DFT results

HSE06 hybrid DFT run on CeHg (space group Pm-3m) finished: near-Fermi-level density of states (DOS, window half-width ≈ 0.4 eV) = 0.736 states/eV per atom, DOS spin polarization near E_F = 22.87 %, highest spin magnetic moment among all atomic sites = 1.179 μ_B
PET-OMAD-S (machine-learned potential) run on TiMo2Si2C5 (space group R3m), +2% biaxial strain in the (0001) plane, other dimensions held finished: lowest zone-center optical phonon frequency (negative if imaginary) = 49.14 cm-1